compound & symmetry & case & functional & remark & formation energy E$_{f}$ [eV] \\
\hline
trigonal Co$_{2}$CuNi & No. 156 & neutral Vac$_\text{Co}$ center (next to 9 Co and 3 Ni), pure-element reservoirs, 36-atom supercell & PBEsol & - & 1.99 \\
tetragonal FePtRh$_{2}$ & No. 123 & neutral Vac$_\text{Fe}$ center, pure-element reservoirs, 32-atom supercell & PBEsol & - & 2.01 \\
tetragonal Fe$_{4}$P$_{2}$Zr & No. 136 & neutral Vac$_\text{P}$ center, pure-element reservoirs, 28-atom supercell & HSE06 & doubtful: it includes the strain energy of another functional's geometry & 2.75 \\
tetragonal Ag$_{2}$KSbSe$_{4}$ & No. 121 & neutral Vac$_\text{Ag}$ center, pure-element reservoirs, 32-atom supercell & r2SCAN & - & 0.44 \\
Nb2AsP & C2 & neutral As vacancy (site 2 of 2), 36-atom cell, from the pure elements & HSE06 & doubtful: it includes the strain energy of another functional's geometry & 4.27 \\
monoclinic Br$_{6}$CuMn & No. 12 & neutral Br$_\text{i}$ center, pure-element reservoirs, 24-atom supercell & rVV10 & - & 0.51 \\
monoclinic AsGaNa & No. 12 & neutral Vac$_\text{Na}$ center, pure-element reservoirs, 36-atom supercell & SevenNet-0 (machine-learned potential) & - & 1.00 \\
cubic CoGeNiZn & No. 216 & neutral Ge$_\text{Ni}$ center, pure-element reservoirs, 32-atom supercell & r2SCAN & - & 3.35 \\